| Formula | Space group | Theory | Result |
|---|---|---|---|
| Ca3AuO | Pm-3m | r²SCAN | permittivity at 633 nm (ε1) -2.1; permittivity at 633 nm (ε2) 1.2 |
| AlAg₃Ca₄ | Pmm2 | r²SCAN | unscreened plasma energy of free electrons 3.77 eV; least unscreened plasma energy over polarisations 3.09 eV; lowest plasmon 10.10 eV; plasmonic quality −ε1/ε2 at 633 nm 1.0; sunlight absorbed by an opaque piece 29 %; daylight through a 10 nm film 44 % |
| PaI4Cl | I4/m | r²SCAN+rVV10 | mean Bader basin volume (Pa) 20.2 Å³; mean Bader basin volume (I) 50.1 Å³; mean Bader basin volume (Cl) 32.1 Å³ |
| Ga₄Ag₅Mg₂ | P1̄ | r²SCAN | states at the Fermi level per eV per atom of its element (Ag 4d) 0.044; states at the Fermi level per eV per atom of its element (Ga 4s) 0.076; states at the Fermi level per eV per atom of its element (Ga 4p) 0.36 |
| Ga₂Pd₃Sr | P6/mmm | r²SCAN | shear modulus 53.0 GPa; Young's modulus 137 GPa; Poisson ratio 0.29; density 8.20 g/cm³; hydrostatic bulk modulus 109 GPa; universal anisotropy index 0.07 |
| PuU₂Rb₃S₆ | C2/m | r²SCAN+rVV10 | mean Bader charge (Rb) 0.79 e; mean Bader charge (U) 1.96 e; mean Bader charge (Pu) 1.73 e; mean Bader charge (S) -1.34 e |
| UCeO₄ | R3̄m | r²SCAN+U | electrons per atom (filled shells, U 5f) 2.5; band centre from the valence band top (filled shells, U 5f) -3.08 eV; electrons per atom (filled shells, O 2p) 4.7; band centre from the valence band top (filled shells, O 2p) -4.54 eV |
| Co(CH4N2S)2(SCN)2 | P-1 | r²SCAN+rVV10 | magnetic moment 0.00 μB/atom |